Simulation summary

crystal; symmetry; system; functional; remark; result
single Cl-for-O substitution in an amorphous oxide with cation composition In:Ga:Zn = 1:4:1; -; relative to half a molecule each of Cl2 and O2, electron chemical potential at the CBM, O site with original nearest neighbours Ga at 1.83, 1.87 Å and In at 2.25 Å; DD-PBE0; "a learned potential made the glass; not checked against measurements; one site in one model"; "formation energy (charge +1) 2.57 eV; formation energy (charge -1) 2.74 eV"
tungsten; Im-3m; tensile axis [111], superimposed isotropic tension held at 2 GPa, remaining stresses relaxed, with the hydrostatically expanded crystal as the stress and strain reference; r2SCAN; -; true tensile stress (at 30% tensile strain) 40.1 GPa
polar orthorhombic (Pca21) ZrO2 with Si on 6.25% of the cation sites; -; clamped to the polar phase's (001) plane at 0% biaxial strain, in its own lowest orientation, one quasi-random Zr30Si2O64 cell; LDA; not checked against measurements; "shortest edge of the pseudocubic cell 5.004 Å; middle edge of the pseudocubic cell 5.005 Å; longest edge of the pseudocubic cell 5.237 Å"
clean RuAl(110); -; C atom (bonded to 3 H and Al, and to Ru of the surface) of intact adsorbed AlMe2Cl, areal coverage of 1.00 per square nanometer; PBEsol ΔSCF on r2SCAN+rVV10 geometries; "its lab check passed, but had no case like this; at best metastable, as a reacted form is lower"; core-level C 1s binding energy (from the Fermi level, calibrated to one measured line) 283.85 eV
vanadium; Im-3m; N_{i} diffusion; r2SCAN + harmonic transition-state theory; "this method missed its lab check on diffusivities; run without spin, though r2SCAN would give the crystal moments"; "log10 of the diffusivity in m²/s (100 °C) -26.7; log10 of the diffusivity in m²/s (400 °C) -17.7; log10 of the diffusivity in m²/s (800 °C) -13.6; activation energy of diffusion (Arrhenius slope at 400 °C) 1.49 eV; log10 of the diffusion prefactor D0 in m²/s (400 °C) -6.6"
CrB-type strontium monogermanide; Cmcm; structure optimized with r2SCAN, axes chosen so that b > a > c; HSE06; -; "ballistic conductance per area (across the (001) plane) 0.225 ×10¹⁵ S/m²; ballistic conductance per area (across the (100) plane) 0.161 ×10¹⁵ S/m²; ballistic conductance per area (across the (010) plane) 0.0950 ×10¹⁵ S/m²; ballistic conductance per area (across the (110) plane) 0.158 ×10¹⁵ S/m²; ballistic conductance per area (across the (101) plane) 0.207 ×10¹⁵ S/m²; ballistic conductance per area (across the (011) plane) 0.214 ×10¹⁵ S/m²"
organosilicate glass (SiCOH) with one methyl group to three Si (modelled as Si30C10O55H30); -; reaction Si-CH3 + HF → Si-F + CH4 of one molecule with one Si-CH3 bond, at one 1.84 Å bond picked for a low transition state, with the attacked Si bonded to 3 O and 1 C, and the leaving C to 3 H and 1 Si at angles of 110°, 111° and 112° to the bond; rev-vdW-DF2 on r2SCAN+rVV10 geometries; "the same calculation in r2SCAN+rVV10 missed its lab check on reaction energies; the glass is a bond-switching model"; reaction energy (from the free gas and the empty glass, with the by-product removed to the gas, negative if favourable) -1.50 eV
the gas-phase ion-pair formation e⁻ + SiFCl2I → SiCl2I⁺ + F⁻ + e⁻; -; -; PBE0-D3(BJ)//ωB97X-D3(BJ); not checked against measurements; thermochemical threshold energy at 0 K 10.64 eV